First-principles data

formula & symmetry & system & theory & remark & result \\
\hline
Cd2HgS3 & Cmc21 & (010) surface, 7.2 Å film & HSE & - & electron affinity 4.12 eV \\
Ag$_5$Se & P-62m & - & AM05 & doubtful: it includes the strain energy of another functional's geometry & energy of formation 0.01 eV/atom \\
MgZr2Mo & P4/mmm & (110) surface, 9.6 Å film & HSE12s & doubtful: it includes the strain energy of another functional's geometry & surface energy 1.81 J/m2 \\
Y$_4$Ga$_2$O(100) surface & I4/mmm & t$_{film}$ = 6.7 Å & BEEF-vdW & doubtful: it includes the strain energy of another functional's geometry & surface energy 1.07 J/m2 \\
FeGa$_2$Al$_6$(10-10) surface & P-62m & t$_{film}$ = 6.1 Å & SevenNet-l3i5 (machine-learned potential) & - & surface energy 0.65 J/m2 \\
HfZrS$_2$Te$_2$ & P2/m & ultrathin sheet, layer count 1 & r2SCAN+rVV10 & - & cleavage energy 0.30 J/m2 \\
BaAgBiSe$_3$(010) surface & P2$_1$/m & t$_{film}$ = 8.5 Å & HISS & - & calculated band gap 2.34 eV \\
HfNb$_2$Si$_2$(100) surface & P4/mbm & t$_{film}$ = 13.6 Å & GGA-PBEsol & - & density of states within about 0.2 eV of the Fermi level 0.635 states/eV per atom \\